First-principles data

Calculations on an Al<sub>0.6875</sub>Ga<sub>0.3125</sub>As<sub>0.625</sub>P<sub>0.375</sub>/GaAs heterostructure, coherently strained to (001)-oriented GaAs with HSE06 + SOC yield a conduction band offset E<sub>c</sub>(GaAs) − E<sub>c</sub>(Al<sub>0.6875</sub>Ga<sub>0.3125</sub>As<sub>0.625</sub>P<sub>0.375</sub>) of -0.0816 eV, a valence band offset E<sub>v</sub>(Al<sub>0.6875</sub>Ga<sub>0.3125</sub>As<sub>0.625</sub>P<sub>0.375</sub>) − E<sub>v</sub>(GaAs) of -0.520 eV, a calculated E<sub>g</sub>(Al<sub>0.6875</sub>Ga<sub>0.3125</sub>As<sub>0.625</sub>P<sub>0.375</sub>) of 1.91 eV and a calculated E<sub>g</sub>(GaAs) of 1.30 eV. With a dielectric-dependent hybrid + SOC, we obtain for β-Ga2O3/β-Al0.75Ga1.25O3 on β-Al0.75Ga1.25O3(−201) a conduction band offset E<sub>c</sub>(β-Al<sub>0.75</sub>Ga<sub>1.25</sub>O<sub>3</sub>) − E<sub>c</sub>(β-Ga<sub>2</sub>O<sub>3</sub>) of 0.597 eV, a calculated E<sub>g</sub>(β-Ga<sub>2</sub>O<sub>3</sub>) of 5.21 eV and a calculated E<sub>g</sub>(β-Al<sub>0.75</sub>Ga<sub>1.25</sub>O<sub>3</sub>) of 5.95 eV. With HSE06 + SOC, we obtain for an Al<sub>x</sub>Ga<sub>1−x</sub>As (x = 0.3125)/Al<sub>x</sub>Ga<sub>1−x</sub>As (x = 0.1875) heterostructure, coherently strained to (001)-oriented GaAs a conduction band offset E<sub>c</sub>(Al<sub>0.1875</sub>Ga<sub>0.8125</sub>As) − E<sub>c</sub>(Al<sub>0.3125</sub>Ga<sub>0.6875</sub>As) of -0.112 eV, a valence band offset E<sub>v</sub>(Al<sub>0.3125</sub>Ga<sub>0.6875</sub>As) − E<sub>v</sub>(Al<sub>0.1875</sub>Ga<sub>0.8125</sub>As) of -0.0721 eV, a calculated E<sub>g</sub>(Al<sub>0.3125</sub>Ga<sub>0.6875</sub>As) of 1.72 eV and a calculated E<sub>g</sub>(Al<sub>0.1875</sub>Ga<sub>0.8125</sub>As) of 1.53 eV. With a dielectric-dependent hybrid + SOC, we obtain for a SrHf<sub>x</sub>Sn<sub>1−x</sub>O<sub>3</sub> (x = 0.5)/CaZrO<sub>3</sub> heterostructure, coherently strained to (001)-oriented SrZr<sub>0.25</sub>Sn<sub>0.75</sub>O<sub>3</sub> (remark: this method failed a lab check: barrier for electrons) a conduction band offset E<sub>c</sub>(CaZrO<sub>3</sub>) − E<sub>c</sub>(SrHf<sub>0.5</sub>Sn<sub>0.5</sub>O<sub>3</sub>) of -0.453 eV. Calculations on an Al<sub>0.375</sub>Ga<sub>0.625</sub>As<sub>0.5625</sub>P<sub>0.4375</sub>/Al<sub>0.1875</sub>Ga<sub>0.8125</sub>As<sub>0.125</sub>P<sub>0.875</sub> heterostructure, coherently strained to (001)-oriented GaAs with HSE06 + SOC yield a conduction band offset E<sub>c</sub>(Al<sub>0.1875</sub>Ga<sub>0.8125</sub>As<sub>0.125</sub>P<sub>0.875</sub>) − E<sub>c</sub>(Al<sub>0.375</sub>Ga<sub>0.625</sub>As<sub>0.5625</sub>P<sub>0.4375</sub>) of -0.174 eV, a valence band offset E<sub>v</sub>(Al<sub>0.375</sub>Ga<sub>0.625</sub>As<sub>0.5625</sub>P<sub>0.4375</sub>) − E<sub>v</sub>(Al<sub>0.1875</sub>Ga<sub>0.8125</sub>As<sub>0.125</sub>P<sub>0.875</sub>) of 0.00646 eV, a calculated E<sub>g</sub>(Al<sub>0.375</sub>Ga<sub>0.625</sub>As<sub>0.5625</sub>P<sub>0.4375</sub>) of 1.86 eV and a calculated E<sub>g</sub>(Al<sub>0.1875</sub>Ga<sub>0.8125</sub>As<sub>0.125</sub>P<sub>0.875</sub>) of 1.69 eV. With HSE06 + SOC, we obtain for an Al<sub>x</sub>Ga<sub>1−x</sub>Sb (x = 0.1875)/GaSb heterostructure, coherently strained to (001)-oriented GaSb a conduction band offset E<sub>c</sub>(GaSb) − E<sub>c</sub>(Al<sub>0.1875</sub>Ga<sub>0.8125</sub>Sb) of -0.127 eV, a valence band offset E<sub>v</sub>(Al<sub>0.1875</sub>Ga<sub>0.8125</sub>Sb) − E<sub>v</sub>(GaSb) of -0.0836 eV, a calculated E<sub>g</sub>(Al<sub>0.1875</sub>Ga<sub>0.8125</sub>Sb) of 0.800 eV and a calculated E<sub>g</sub>(GaSb) of 0.589 eV. With a dielectric-dependent hybrid + SOC, we obtain for a LaGaO<sub>3</sub>/CaHf<sub>x</sub>Ti<sub>1−x</sub>O<sub>3</sub> (x = 0.75) heterostructure, coherently strained to (001)-oriented SrTiO<sub>3</sub> (remark: this method failed a lab check: barrier for electrons) a conduction band offset E<sub>c</sub>(CaHf<sub>0.75</sub>Ti<sub>0.25</sub>O<sub>3</sub>) − E<sub>c</sub>(LaGaO<sub>3</sub>) of -0.753 eV. Calculations on a CdSe/Hg<sub>x</sub>Cd<sub>1−x</sub>Se (x = 0.5625) heterostructure, coherently strained to (001)-oriented GaSb with HSE06 + SOC yield a conduction band offset E<sub>c</sub>(Hg<sub>0.5625</sub>Cd<sub>0.4375</sub>Se) − E<sub>c</sub>(CdSe) of -0.670 eV, a valence band offset E<sub>v</sub>(CdSe) − E<sub>v</sub>(Hg<sub>0.5625</sub>Cd<sub>0.4375</sub>Se) of -0.318 eV, a calculated E<sub>g</sub>(CdSe) of 1.39 eV and a calculated E<sub>g</sub>(Hg<sub>0.5625</sub>Cd<sub>0.4375</sub>Se) of 0.401 eV. Calculations on Ba0.5Pb0.5ZrO3/Ba0.5Pb0.5SnO3 on BaSnO3(001) with a dielectric-dependent hybrid + SOC (remark: this method failed a lab check: barrier for electrons) yield a conduction band offset E<sub>c</sub>(Ba<sub>0.5</sub>Pb<sub>0.5</sub>SnO<sub>3</sub>) − E<sub>c</sub>(Ba<sub>0.5</sub>Pb<sub>0.5</sub>ZrO<sub>3</sub>) of -2.03 eV. With HSE06 + SOC, we obtain for an AlSb/Hg<sub>x</sub>Zn<sub>1−x</sub>Te (x = 0.1875) heterostructure, coherently strained to (110)-oriented AlSb (remark: this method failed a lab check: barrier for electrons) a conduction band offset E<sub>c</sub>(Hg<sub>0.1875</sub>Zn<sub>0.8125</sub>Te) − E<sub>c</sub>(AlSb) of -0.309 eV. Calculations on Si0.90625Ge0.09375/Si0.40625Ge0.59375 on Si0.90625Ge0.09375(001) with HSE06 + SOC yield a conduction band offset E<sub>c</sub>(Si<sub>0.40625</sub>Ge<sub>0.59375</sub>) − E<sub>c</sub>(Si<sub>0.90625</sub>Ge<sub>0.09375</sub>) of 0.195 eV, a valence band offset E<sub>v</sub>(Si<sub>0.90625</sub>Ge<sub>0.09375</sub>) − E<sub>v</sub>(Si<sub>0.40625</sub>Ge<sub>0.59375</sub>) of -0.518 eV, a calculated E<sub>g</sub>(Si<sub>0.90625</sub>Ge<sub>0.09375</sub>) of 1.08 eV and a calculated E<sub>g</sub>(Si<sub>0.40625</sub>Ge<sub>0.59375</sub>) of 0.757 eV. With HSE06 + SOC, we obtain for an Al<sub>x</sub>Ga<sub>1−x</sub>N (x = 0.6875)/AlN heterostructure, coherently strained to (0001)-oriented AlN a conduction band offset E<sub>c</sub>(AlN) − E<sub>c</sub>(Al<sub>0.6875</sub>Ga<sub>0.3125</sub>N) of 0.560 eV, a calculated E<sub>g</sub>(Al<sub>0.6875</sub>Ga<sub>0.3125</sub>N) of 4.80 eV and a calculated E<sub>g</sub>(AlN) of 5.64 eV. Calculations on a β-Al<sub>0.25</sub>In<sub>0.25</sub>Ga<sub>1.5</sub>O<sub>3</sub>/β-(Al<sub>x</sub>Ga<sub>1−x</sub>)<sub>2</sub>O<sub>3</sub> (x = 0.125) heterostructure, coherently strained to (−201)-oriented β-Al<sub>0.75</sub>In<sub>0.25</sub>GaO<sub>3</sub> with a dielectric-dependent hybrid + SOC yield a conduction band offset E<sub>c</sub>(β-Al<sub>0.25</sub>Ga<sub>1.75</sub>O<sub>3</sub>) − E<sub>c</sub>(β-Al<sub>0.25</sub>In<sub>0.25</sub>Ga<sub>1.5</sub>O<sub>3</sub>) of 0.0863 eV, a calculated E<sub>g</sub>(β-Al<sub>0.25</sub>In<sub>0.25</sub>Ga<sub>1.5</sub>O<sub>3</sub>) of 5.05 eV and a calculated E<sub>g</sub>(β-Al<sub>0.25</sub>Ga<sub>1.75</sub>O<sub>3</sub>) of 5.23 eV. Calculations on GaSb/InAs0.75Sb0.25 on GaSb(001) with HSE06 + SOC yield a conduction band offset E<sub>c</sub>(InAs<sub>0.75</sub>Sb<sub>0.25</sub>) − E<sub>c</sub>(GaSb) of -0.828 eV, a valence band offset E<sub>v</sub>(GaSb) − E<sub>v</sub>(InAs<sub>0.75</sub>Sb<sub>0.25</sub>) of 0.297 eV, a calculated E<sub>g</sub>(GaSb) of 0.589 eV and a calculated E<sub>g</sub>(InAs<sub>0.75</sub>Sb<sub>0.25</sub>) of 0.0587 eV. Calculations on ZnTe/Zn0.1875Cd0.8125Se0.9375Te0.0625 on ZnTe(001) with HSE06 + SOC yield a conduction band offset E<sub>c</sub>(Zn<sub>0.1875</sub>Cd<sub>0.8125</sub>Se<sub>0.9375</sub>Te<sub>0.0625</sub>) − E<sub>c</sub>(ZnTe) of -1.26 eV, a valence band offset E<sub>v</sub>(ZnTe) − E<sub>v</sub>(Zn<sub>0.1875</sub>Cd<sub>0.8125</sub>Se<sub>0.9375</sub>Te<sub>0.0625</sub>) of 0.677 eV, a calculated E<sub>g</sub>(ZnTe) of 1.99 eV and a calculated E<sub>g</sub>(Zn<sub>0.1875</sub>Cd<sub>0.8125</sub>Se<sub>0.9375</sub>Te<sub>0.0625</sub>) of 1.40 eV. With HSE06 + SOC, we obtain for a CdSe/Hg<sub>x</sub>Cd<sub>1−x</sub>Se (x = 0.5) heterostructure, coherently strained to (001)-oriented CdSe a conduction band offset E<sub>c</sub>(Hg<sub>0.5</sub>Cd<sub>0.5</sub>Se) − E<sub>c</sub>(CdSe) of -0.585 eV, a valence band offset E<sub>v</sub>(CdSe) − E<sub>v</sub>(Hg<sub>0.5</sub>Cd<sub>0.5</sub>Se) of -0.290 eV, a calculated E<sub>g</sub>(CdSe) of 1.39 eV and a calculated E<sub>g</sub>(Hg<sub>0.5</sub>Cd<sub>0.5</sub>Se) of 0.513 eV. Calculations on an In<sub>x</sub>Ga<sub>1−x</sub>Sb (x = 0.3125)/In<sub>0.375</sub>Al<sub>0.625</sub>As<sub>0.5</sub>Sb<sub>0.5</sub> heterostructure, coherently strained to (001)-oriented In<sub>0.25</sub>Al<sub>0.75</sub>Sb with HSE06 + SOC yield a conduction band offset E<sub>c</sub>(In<sub>0.375</sub>Al<sub>0.625</sub>As<sub>0.5</sub>Sb<sub>0.5</sub>) − E<sub>c</sub>(In<sub>0.3125</sub>Ga<sub>0.6875</sub>Sb) of 0.295 eV, a valence band offset E<sub>v</sub>(In<sub>0.3125</sub>Ga<sub>0.6875</sub>Sb) − E<sub>v</sub>(In<sub>0.375</sub>Al<sub>0.625</sub>As<sub>0.5</sub>Sb<sub>0.5</sub>) of 0.386 eV, a calculated E<sub>g</sub>(In<sub>0.3125</sub>Ga<sub>0.6875</sub>Sb) of 0.255 eV and a calculated E<sub>g</sub>(In<sub>0.375</sub>Al<sub>0.625</sub>As<sub>0.5</sub>Sb<sub>0.5</sub>) of 0.937 eV. With HSE06 + SOC, we obtain for a Zn<sub>x</sub>Cd<sub>1−x</sub>Se (x = 0.0625)/Hg<sub>0.1875</sub>Cd<sub>0.125</sub>Mg<sub>0.6875</sub>Se heterostructure, coherently strained to (001)-oriented Zn<sub>0.375</sub>Cd<sub>0.625</sub>Se a conduction band offset E<sub>c</sub>(Hg<sub>0.1875</sub>Cd<sub>0.125</sub>Mg<sub>0.6875</sub>Se) − E<sub>c</sub>(Zn<sub>0.0625</sub>Cd<sub>0.9375</sub>Se) of 0.458 eV, a valence band offset E<sub>v</sub>(Zn<sub>0.0625</sub>Cd<sub>0.9375</sub>Se) − E<sub>v</sub>(Hg<sub>0.1875</sub>Cd<sub>0.125</sub>Mg<sub>0.6875</sub>Se) of 0.431 eV, a calculated E<sub>g</sub>(Zn<sub>0.0625</sub>Cd<sub>0.9375</sub>Se) of 1.38 eV and a calculated E<sub>g</sub>(Hg<sub>0.1875</sub>Cd<sub>0.125</sub>Mg<sub>0.6875</sub>Se) of 2.26 eV. With HSE06 + SOC, we obtain for an In<sub>x</sub>Al<sub>1−x</sub>As (x = 0.0625)/In<sub>0.1875</sub>Al<sub>0.375</sub>Ga<sub>0.4375</sub>As<sub>0.8125</sub>Sb<sub>0.1875</sub> heterostructure, coherently strained to (001)-oriented In<sub>0.75</sub>Al<sub>0.25</sub>P a conduction band offset E<sub>c</sub>(In<sub>0.1875</sub>Al<sub>0.375</sub>Ga<sub>0.4375</sub>As<sub>0.8125</sub>Sb<sub>0.1875</sub>) − E<sub>c</sub>(In<sub>0.0625</sub>Al<sub>0.9375</sub>As) of -0.0399 eV, a valence band offset E<sub>v</sub>(In<sub>0.0625</sub>Al<sub>0.9375</sub>As) − E<sub>v</sub>(In<sub>0.1875</sub>Al<sub>0.375</sub>Ga<sub>0.4375</sub>As<sub>0.8125</sub>Sb<sub>0.1875</sub>) of -0.550 eV, a calculated E<sub>g</sub>(In<sub>0.0625</sub>Al<sub>0.9375</sub>As) of 1.84 eV and a calculated E<sub>g</sub>(In<sub>0.1875</sub>Al<sub>0.375</sub>Ga<sub>0.4375</sub>As<sub>0.8125</sub>Sb<sub>0.1875</sub>) of 1.25 eV. With HSE06 + SOC, we obtain for an AlAs<sub>1−x</sub>P<sub>x</sub> (x = 0.75)/GaP heterostructure, coherently strained to (001)-oriented GaP a conduction band offset E<sub>c</sub>(GaP) − E<sub>c</sub>(AlAs<sub>0.25</sub>P<sub>0.75</sub>) of 0.612 eV, a valence band offset E<sub>v</sub>(AlAs<sub>0.25</sub>P<sub>0.75</sub>) − E<sub>v</sub>(GaP) of -0.369 eV, a calculated E<sub>g</sub>(AlAs<sub>0.25</sub>P<sub>0.75</sub>) of 1.98 eV and a calculated E<sub>g</sub>(GaP) of 2.22 eV. With HSE06 + SOC, we obtain for InAs/AlAs on In0.482Al0.518As(001) a conduction band offset E<sub>c</sub>(AlAs) − E<sub>c</sub>(InAs) of 0.791 eV, a valence band offset E<sub>v</sub>(InAs) − E<sub>v</sub>(AlAs) of 0.557 eV, a calculated E<sub>g</sub>(InAs) of 0.317 eV and a calculated E<sub>g</sub>(AlAs) of 1.67 eV. With HSE06 + SOC, we obtain for a GaAs/Al<sub>0.1875</sub>Ga<sub>0.8125</sub>As<sub>0.75</sub>P<sub>0.25</sub> heterostructure, coherently strained to (001)-oriented GaAs a conduction band offset E<sub>c</sub>(Al<sub>0.1875</sub>Ga<sub>0.8125</sub>As<sub>0.75</sub>P<sub>0.25</sub>) − E<sub>c</sub>(GaAs) of 0.249 eV, a valence band offset E<sub>v</sub>(GaAs) − E<sub>v</sub>(Al<sub>0.1875</sub>Ga<sub>0.8125</sub>As<sub>0.75</sub>P<sub>0.25</sub>) of 0.179 eV, a calculated E<sub>g</sub>(GaAs) of 1.30 eV and a calculated E<sub>g</sub>(Al<sub>0.1875</sub>Ga<sub>0.8125</sub>As<sub>0.75</sub>P<sub>0.25</sub>) of 1.73 eV. With HSE06 + SOC, we obtain for GaAs/AlAs0.8125P0.1875 on GaAs(110) a conduction band offset E<sub>c</sub>(AlAs<sub>0.8125</sub>P<sub>0.1875</sub>) − E<sub>c</sub>(GaAs) of 0.0241 eV, a valence band offset E<sub>v</sub>(GaAs) − E<sub>v</sub>(AlAs<sub>0.8125</sub>P<sub>0.1875</sub>) of 0.658 eV, a calculated E<sub>g</sub>(GaAs) of 1.30 eV and a calculated E<sub>g</sub>(AlAs<sub>0.8125</sub>P<sub>0.1875</sub>) of 1.99 eV. Calculations on In0.75Ga0.25As0.75Sb0.25/Al0.75Ga0.25Sb on InAs(001) with HSE06 + SOC yield a conduction band offset E<sub>c</sub>(Al<sub>0.75</sub>Ga<sub>0.25</sub>Sb) − E<sub>c</sub>(In<sub>0.75</sub>Ga<sub>0.25</sub>As<sub>0.75</sub>Sb<sub>0.25</sub>) of 1.26 eV, a valence band offset E<sub>v</sub>(In<sub>0.75</sub>Ga<sub>0.25</sub>As<sub>0.75</sub>Sb<sub>0.25</sub>) − E<sub>v</sub>(Al<sub>0.75</sub>Ga<sub>0.25</sub>Sb) of -0.0809 eV, a calculated E<sub>g</sub>(In<sub>0.75</sub>Ga<sub>0.25</sub>As<sub>0.75</sub>Sb<sub>0.25</sub>) of 0.137 eV and a calculated E<sub>g</sub>(Al<sub>0.75</sub>Ga<sub>0.25</sub>Sb) of 1.31 eV.